First-principles data

With HSEsol, we obtain for Ag3Bi2SbS6 (P-3m1) (at 1.5 GPa) a calculated energy gap of 0.67 eV. Calculations on YLuAl2O6 (I-42m, tetragonal) (pressurized to 20 GPa) with DFT (PBE) yield a volume per atom of 9.3 Å³ per atom. With PET-OMat-S (machine-learned potential), we obtain for HgInGaSe4 (Aem2) a volume per atom of 28.6 Å³ per atom. With DFT-LDA, we obtain for PtMoTe4 (P-6m2, hexagonal) (under biaxial strain of -1% in the (0001) plane) a calculated energy gap of 0.00 eV.